DFT results

[DD-RSH-CAM+SOC] monoclinic Pb5Mg2S5Se2 [Cm]: calculated largest gap near EF = 0.240 eV, calculated electronic gap between occupied and empty levels = 0.240 eV
[BLYP] orthorhombic Zn2Cu5Au [Pbam]: D(E) averaged from about 0.4 eV below to about 0.4 eV above EF = 0.276 states/eV per atom
[BLYP] Nb2Mo6CN7 [P3m1]: E_f = -0.49 eV atom⁻¹
[r2SCAN] Sr2FeAuO6 [R-3], (11-20) surface, 5.6 Å film (remark: not the ground state): E_surf = 0.65 J/m²
[HSE06] trigonal Ta2MnS4Se2 [P3m1], vanadium-on-tantalum substitution (site 1 of 2), 1 in 8 (remark: not the ground state; doubtful: the cells may differ in a second way, such as a distortion that only some of them made, so their differences needn't come from the stated change): D(E) averaged from about 0.4 eV below to about 0.4 eV above EF = 0.219 states/eV per atom, electron spin polarization in an energy window around EF = 36.84 %, total spin moment per cell = 15.89 μB
[PBEsol] AlTa2C MAX phase, iron-on-aluminum substitution (Fe_Al), 1 in 8: D(E) averaged from about 0.4 eV below to about 0.4 eV above EF = 0.379 states/eV per atom, electron spin polarization in an energy window around EF = -5.87 %, maximum spin magnetic moment on a single atom = 2.675 μB
[HSE06] orthorhombic MgSrGe [Pnma], (001)-oriented surface, 16.9 Å film: calculated minimum direct band gap = 0.264 eV
[LDA] monoclinic Sn2GeSi2 [C2/m], (100)-oriented surface, 10.4 Å film, hydrogen-capped (remark: doubtful: it includes the strain energy of another functional's geometry): surface energy γ relative to the bulk crystal and gas-phase H2 = 0.169 J/m²
[r2SCAN] hexagonal CuAu2 [P-62m], neutral vacant copper site (Va_Cu) (site 2 of 2), 27-atom cell: mean outward NN displacement Δr around the defect = -0.011 Å, displacement d_max of the most displaced host atom = 0.105 Å
[PET-OMat-S (machine-learned potential)] orthorhombic NbTl2CsTe2Se2 [Fmm2]: B0 = 15 GPa
[HSE06] triclinic In4Al8Fe9 [P1]: D(E) averaged from about 0.4 eV below to about 0.4 eV above EF = 0.224 states/eV per atom, electron spin polarization in an energy window around EF = -16.78 %, maximum spin magnetic moment on a single atom = 2.782 μB
[SOGGA] tetragonal CuPt2Mo [P4/mmm], (110)-oriented surface, 5.8 Å film (remark: doubtful: it includes the strain energy of another functional's geometry): E_surf = 2.82 J/m²